DFT results

[GGA-PBEsol] (010)-oriented Cd2HgSeTe2 surface (Cmc21), 11.7 Å thick layer: calculated smallest valence-to-conduction band gap at the same k-point = 0.926 eV
[SCAN+rVV10] ScPd6Sn2 (P-62m), (10-10) surface, 12.9 Å film: vacuum work function = 4.8 eV
[GGA-PBEsol] Mn3Fe4 (R3m), (11-20) surface, 4.9 Å film (remark: not the ground state; doubtful): calculated energy band gap = 0.0 eV
[vdW-DF2] LaNiRuGe2 (lanthanum nickel ruthenium germanide) (I-4m2), neutral La antisite on the Ru site, supercell of 25 atoms: N(E) within ~0.4 eV of EF = 0.569 states/eV per atom
[PET-OMat-S (machine-learned potential)] Co4ZnGa3 (P4/mmm): lowest zone-center optical phonon frequency (negative if imaginary) = 96.37 cm-1
[MS1] CdHgSe2 (P3m1), neutral Hg vacancy (site 2 of 3), 36-atom cell: calculated E_gap (HOMO-LUMO) = 0.000 eV
[BEEF-vdW] W2TiMoSi4 (Pmm2): N(E) within ~0.4 eV of EF = 0.515 states/eV per atom
[GGA-PBEsol] Nb2CrMn (Fm-3m), (110) surface, 6.5 Å film: N(E) within ~0.2 eV of EF = 1.052 states/eV per atom, degree of spin polarisation around EF = -16.00 %, maximum site-projected spin moment = 1.730 μ_B
[GGA-PBEsol] Sr3TiCr2O9 (P3m1), neutral O vacancy (next to 2 Cr), 45-atom cell: mean outward displacement of first-shell atoms from the defect site = 0.164 Å, maximum host-atom displacement = 0.167 Å
[SevenNet-0 (machine-learned potential)] intermetallic TiPtNiZn (I-4m2) (remark: doubtful: it relaxed to a cell whose proportions differ from the given one's by over 8%): Voigt–Reuss–Hill shear modulus = 24.18 GPa, isotropic Young's modulus in the Voigt–Reuss–Hill (VRH) scheme = 69.07 GPa, elastic stiffness constant C11 = 189.5 GPa, elastic stiffness constant C12 = 141.2 GPa, elastic stiffness constant C13 = 152.9 GPa, elastic stiffness constant C33 = 174.7 GPa
[r²SCAN] Ba2Pt6BSb (R-3m), neutral Ba interstitial, 30-atom cell: maximum host-atom displacement = 1.094 Å
[AM05] Ag5Se (silver selenide) (P-62m), (10-10) facet, 4.4 Å thick layer (remark: doubtful: it includes the strain energy of another functional's geometry): surface energy = 1.2 J m⁻²
[GGA-PBEsol] Sc6InN7 (scandium indium nitride) (I4/mmm): elastic stiffness constant C33 = 380.4 GPa, elastic stiffness constant C44 = 153.5 GPa, Voigt-Reuss-Hill Poisson ratio ν_VRH = 0.208
[r²SCAN] (001)-oriented intermetallic Pd8AuIn2 surface (Immm), 12.0 Å thick layer: N(E) within ~0.2 eV of EF = 0.673 states/eV per atom
[GGA-PBEsol] Ti2Cr2C3 (titanium chromium carbide) (C2/m), (001) facet, 9.6 Å thick layer: N(E) within ~0.2 eV of EF = 0.658 states/eV per atom, degree of spin polarisation around EF = -4.05 %, maximum site-projected spin moment = 1.028 μ_B
[HSE06] CaTiF6 (Fm-3m), (001) surface, 4.1 Å film: ionization potential = 10.5 eV
[r²SCAN] intermetallic Mg7Au (Fm-3m), neutral Au antisite on the Mg site (next to 2 Au and 10 Mg), supercell size: 64 atoms, chemical potential limit: Au-rich: defect formation energy = -1.3 eV
[r²SCAN] In5Ga3As8 (indium gallium arsenide) (R3): lattice parameter a = 10.33 Å, c-axis length = 12.56 Å
[PET-OMAD-S (machine-learned potential)] La2Pd6Zn (P-3m1): Voigt–Reuss–Hill shear modulus = 30.01 GPa, isotropic Young's modulus in the Voigt–Reuss–Hill (VRH) scheme = 82.24 GPa, elastic stiffness constant C11 = 175.4 GPa, elastic stiffness constant C12 = 73.52 GPa, elastic stiffness constant C13 = 78.74 GPa, elastic stiffness constant C33 = 141.3 GPa
[r²SCAN+D3(BJ)] (100)-oriented intermetallic PdIn2 surface (I4/mcm), 6.5 Å thick layer: surface energy = 1.1 J m⁻²
[HSE06] intermetallic PdNi, thin (11-20)-oriented layer, around 8 Å in thickness: net magnetization = 0.7 Bohr magnetons per atom
[BEEF-vdW] intermetallic PtAg, thin (110)-oriented layer, ~8 Å thick ({100} of the parent cubic lattice), outermost Ag replaced by Cu: vacuum work function = 5.2 eV
[SevenNet-l3i5 (machine-learned potential)] LiSr2AgO4 (lithium strontium silver oxide) (P4/mmm), neutral O vacancy defect, 32-atom supercell, referenced to the pure elements: defect formation energy = 1.6 eV
[SOGGA] Ti2Ni2AlBi (I-42d), (110) surface, 8.3 Å film: vacuum work function = 4.0 eV